At the MACE-MPA-0 (machine-learned potential) level, Ge$_4$S$_2$SeTe (space group C2/m) (remark: without LO-TO splitting) shows an ω$_{max}$(Γ) of 184 cm-1.
At the DFT-HSE06 level, GeTi3O8 (space group C222) (on the lattice of HfTi3O8) shows a calculated electronic band gap of 3.9 eV.
According to DFT-PBEsol, CdCo3O4 (space group Cm) (remark: not the ground state) has a total magnetic moment per atom of 1.1 Bohr magnetons per atom.
According to MACE-MPA-0 (machine-learned potential), Ru$_3$Ta$_3$Ge$_2$Si (space group P-6) has a modulus of rigidity (Hill average) of 68.90 GPa, a Hill-averaged Young's modulus of 187.7 GPa, a single-crystal elastic constant C11 of 319.7 GPa, a single-crystal elastic constant C12 of 196.8 GPa, a single-crystal elastic constant C13 of 190.5 GPa and a single-crystal elastic constant C33 of 261.1 GPa.